First-principles data

rhombohedral Sr2SeI2 (R-3m) was studied in SevenNet-0+D3(BJ) (machine-learned potential), where its lowest optical phonon at the zone centre (negative if imaginary) equals 42.29 cm⁻¹.
Within PBEsol+DMFT, trigonal thallium nickel aluminum fluoride TlNiAlF6 (P312) (+1.2% equibiaxial strain in (0001)) is found to have a largest lasting moment of a d shell in the paramagnet of 1.936 μB and a largest instantaneous moment of a d shell of 1.952 μB.